First-principles data

With r2SCAN+rVV10, we obtain for SrPtSb (strontium platinum antimonide) (space group I4<sub>1</sub>md, No. 109) a λ<sub>dip</sub> (reflectance) of 640 nm and a reflectivity at the dip wavelength of 41 %. With r2SCAN, we obtain for TbHg (space group Pm-3m) a λ<sub>dip</sub> (reflectance) of 630 nm and a reflectivity at the dip wavelength of 48 %. Calculations on MgCu5Ge2 (space group P4/mmm) with r2SCAN yield a λ<sub>dip</sub> (reflectance) of 720 nm and a reflectivity at the dip wavelength of 53 %. With r2SCAN, we obtain for HfCoSi2 (space group Immm) a λ<sub>dip</sub> (reflectance) of 690 nm and a reflectivity at the dip wavelength of 43 %. Calculations on the Sc-Ni compound Sc<sub>5</sub>Ni<sub>3</sub> (space group P6<sub>3</sub>/mcm, No. 193) with r2SCAN yield a λ<sub>dip</sub> (reflectance) of 630 nm and a reflectivity at the dip wavelength of 49 %. With r2SCAN, we obtain for the Cu-Zn compound Cu<sub>3</sub>Zn<sub>4</sub> (space group P6<sub>3</sub>/m, No. 176) a λ<sub>dip</sub> (reflectance) of 490 nm and a reflectivity at the dip wavelength of 31 %. With r2SCAN+rVV10, we obtain for Ba<sub>3</sub>Cu<sub>2</sub>Zn<sub>2</sub>As<sub>4</sub> (barium copper zinc arsenide) (space group P-3m1, No. 164) a λ<sub>dip</sub> (reflectance) of 420 nm and a reflectivity at the dip wavelength of 35 %. With r2SCAN+rVV10, we obtain for AgTa<sub>4</sub>Te<sub>8</sub> (silver tantalum telluride) (space group R-3m, No. 166) a λ<sub>dip</sub> (reflectance) of 460 nm and a reflectivity at the dip wavelength of 30 %.